Computed values

Task: estimate the r2SCAN+rVV10 result for the reaction Ga(CH3)2* + H* → GaCH3* + CH4(g) (elimination from an adsorbed fragment; the group's CH3 leaves with the other site's H, and its Ga atom bonds to that site) at the two atoms of one dimer (Si-Ga(CH3)2 and Si-H) on (2×1)-reconstructed Si(001) slab with the remaining surface sites capped by H atoms (cell area 2.36 nm²).
Answer: Ga–Si interatomic distance for the new bond in the product structure 2.39 angstrom